Computed values

Formula  Space group  System  Method  Remark  Result
non-crystalline Ga-Zn oxide of metal composition Ga:Zn = 1:2  -  O atom (bonded to 2 Ga and 1 Zn; 3.62 Å from the defect) at an O vacancy (charge 0; the missing O was bonded to 1 Ga and 3 Zn; nearest metals Ga at 1.4 Å, Zn at 2.0 Å, Zn at 2.4 Å, Zn at 2.5 Å and Ga at 3.4 Å)  r²SCAN  not checked against measurements; a learned potential made the glass; includes a lasting rearrangement of the glass; with the core hole its sign may differ  initial-state chemical shift of the O 1s binding energy from its mean in the defect-free film 0.03 eV; initial-state ΔBE(O 1s) vs. the same atom without the defect -0.08 eV
chlorinated rutile TiO2(110), with 2.6 terminal Cl and 2.6 bridging Cl per nm²  -  C atom (bonded to 3 H and C) of intact adsorbed EtOH, surface coverage 0.87 nm⁻²  HSE06 ΔSCF on r2SCAN+rVV10 geometries  not checked against measurements  core-level C 1s binding-energy shift relative to C bonded to 3 H and C in gaseous EtOH 0.11 eV
the reactant complex of the gas-phase ligand exchange Ni(acac)2 + Al(CH3)3 → Ni(acac)(CH3) + Al(acac)(CH3)2  -  triplet; acac: acetylacetonate  r2SCAN-D4//ωB97X-D3(BJ)  not checked against measurements; a ground state's spin is unsure  ΔH_298 with respect to the isolated reactants -114.5 kJ/mol
amorphous In-Ga-Zn-O (In:Ga:Zn = 1:3:6)  -  Zn atom (bonded to 4 O; 3.22 Å from the defect) at an O vacancy holding two H (charge +2; as one H on metal and a hydroxyl; the missing O was bonded to 2 Ga and 1 Zn; nearest metals Ga at 1.8 Å, Ga at 1.9 Å, Zn at 2.6 Å, Zn at 3.2 Å and Ga at 3.4 Å)  r²SCAN  not checked against measurements; a learned potential made the glass; without the cell's charged background, about 0.2 eV higher per unit of positive charge; with the core hole its sign may differ  initial-state chemical shift of the Zn 1s binding energy from its mean in the defect-free film -0.34 eV; initial-state ΔBE(Zn 1s) vs. the same atom without the defect -0.12 eV
4H-SiC  P63mc  F on C's site next to P on C's site, 4H polytype, charge +1, spin 1/2, on the quasi-cubic site of C and the quasi-cubic site of C, about C1 symmetry, nucleus: C with 4 Si at 1.86 to 1.90 Å, 1.86 Å from the atom with the most spin  HSE06  -  isotropic HFCC for ¹³C 38.5 MHz; ¹³C anisotropic hyperfine parameter b (A∥ = a + 2b) 4.73 MHz; Voronoi atomic spin population ρ 0.063 electrons; atomic s spin population ρ<sub>s</sub> (PAW sphere) 0.006 electrons; p-orbital spin population in the atom's PAW sphere 0.020 electrons
hexagonal ruthenium  No. 194  Mn impurity on the (0001) surface, close-packed A step with fourfold microfacet, stepped (01-19) without reconstruction (A and B steps alternate, average terrace width 10.5 Å), substitutional Mn_Ru in the step-edge row, 8.1 Å of step per Mn  r2SCAN+rVV10 on rescaled PBEsol geometries  this functional magnetizes the slab  magnetic moment on the Mn atom 3.9 Bohr magnetons
Si dangling bond backed by three C near the nitrided SiO<sub>2</sub>/4H-SiC interface on the polar faces  -  0.7 Å into the 4H-SiC from interface 1, the Si face, (0001), of 4H-SiC against nitrided SiO2, total charge -1, reaction: Si-H + H in a bond of the channel → bare Si + H2  r²SCAN  one path at one site in one model; only one step of a longer route, starting from an intermediate; the same calculation in HSE06 missed its lab check  energy of the initial state relative to the neutral dangling bond alone, H2 in the gas and an electron at the conduction edge of 4H-SiC -0.62 eV; energy of the transition state relative to the neutral dangling bond alone, H2 in the gas and an electron at the conduction edge of 4H-SiC 0.87 eV; energy of the final state relative to the neutral dangling bond alone, H2 in the gas and an electron at the conduction edge of 4H-SiC 0.09 eV
non-crystalline In-Ga oxide of metal composition In:Ga = 1:2  -  In atom (with a share of the trapped electrons; neighbours O at 2.15, 2.21, 2.26, 2.41 and 2.58 Å; nearest metal Ga at 2.79 Å; 1.75 Å from the defect) at an O vacancy (charge 0; the missing O was bonded to 2 In and 1 Ga; nearest metals Ga at 1.5 Å, In at 1.8 Å, In at 2.3 Å, Ga at 3.4 Å and Ga at 3.4 Å)  LAK on r2SCAN geometries  such values missed their lab check, which had only other elements; a learned potential made the glass  quadrupole coupling constant C_Q of ¹¹⁵In -312 MHz; η (EFG) 0.80
metathesis reaction Ta(C<sub>2</sub>H<sub>5</sub>)(CH<sub>3</sub>)<sub>3</sub>Cl + Zn(C<sub>2</sub>H<sub>5</sub>)<sub>2</sub> → Ta(C<sub>2</sub>H<sub>5</sub>)<sub>2</sub>(CH<sub>3</sub>)<sub>3</sub> + Zn(C<sub>2</sub>H<sub>5</sub>)Cl in the gas phase  -  -  ωB97X-D3(BJ)  -  entropy change of the reaction at 298 K and 1 bar -49.7 J/(mol K); ZPE correction to ΔH<sub>rxn</sub> 6.3 kJ/mol
amorphous In-Ga-Zn-O (In:Ga:Zn = 1:2:1)  -  Ga atom (bonded to 4 O; 3.65 Å from the defect) at an O vacancy (charge +2; the missing O was bonded to 1 In, 1 Ga and 1 Zn; nearest metals Zn at 2.5 Å, In at 2.8 Å, Ga at 2.9 Å, Ga at 3.2 Å and Zn at 3.3 Å)  r²SCAN  such values missed their lab check; a learned potential made the glass; the sign means little, as η is near 1  ⁷¹Ga C_Q 25.2 MHz; η (EFG) 0.92
zircon-type hafnium silicate  -  Al<sub>Si</sub>-V<sub>O</sub> complex, charge 0, spin 1/2, about Cs symmetry, nucleus: O with 1 Si at 1.65 Å and 2 Hf at 2.15 to 2.24 Å, 3.85 Å from the atom with the most spin  r2SCAN on HSE06 geometries  -  Voronoi atomic spin population ρ 0.051 electrons
cubic IrAl  No. 221  Sc diffusion by exchange with a vacancy, replacing aluminum, with an aluminum-site vacancy as its partner  r²SCAN  -  Bader charge on Sc at the saddle point 1.57 e; m_Sc at the TS 0 Bohr magnetons; saddle-point relaxation volume 5.7 Å³; nearest scandium-iridium distance at the transition state 2.43 angstrom
diffusion of the interstitial H in bulk tetragonal MoSi2  -  -  RPBE+D4  the same calculation in r2SCAN missed its lab check  migration barrier E<sub>m</sub> 0.47 eV
an extra Ni atom in borosilicate glass with four B to 15 Si  -  charge 0, mean over cells  HSE06 on r2SCAN geometries  not checked against measurements; the glass is a bond-switching model  E<sub>m</sub> for migration 10 Å away from the lowest-energy site 1.15 eV
β-Si<sub>3</sub>N<sub>4</sub>(0001) with NH<sub>2</sub> and NH coverages of 6.0 and 6.0 nm⁻²  -  band of the symmetric N-H stretch of NH2 bonded to Hf (the lower in wavenumber of 2 such; one mode per cell) at the reacting site after the step N-H* + N-Hf(NH2)3* → (N)2Hf(NH2)2* + NH3 (earlier: HfCl4 binds at N-H and loses Cl as HCl, then NH3 replaces the grafted group's Cl with NH2, releasing HCl (three times)), slab model with a cell area of 1.5 nm²  r2SCAN+rVV10  such values missed their lab check in r2SCAN+rVV10; the product may have lower forms  wave number (harmonic) 3453 cm⁻¹; band position with Morse anharmonic correction 3294 cm⁻¹; harmonic frequency of the deuterated isotopologue (D replacing H) 2497 cm⁻¹
hydroxyl-covered (0001) face of alpha-Al<sub>2</sub>O<sub>3</sub> bearing 15.3 bridged OH groups per square nanometre  -  N atom (in C8H17Cu2N2; bonded to 2 C and Cu; one of 2 alike) of the adsorbed product of the step O-H* + [Cu(iPr-amd)]2 → O-Cu2(iPr-amd)* + HiPr-amd (iPr-amd = N,N'-diisopropylacetamidinato), surface coverage 0.73 nm⁻²  r2SCAN+rVV10  the product may have lower forms  minimum bond distance r<sub>min</sub>(N–C) 1.33 angstrom; maximum N–C bond length 1.46 angstrom; nitrogen–copper bond length 1.85 angstrom; vertical position with respect to the top non-H surface atom prior to adsorption 3.6 angstrom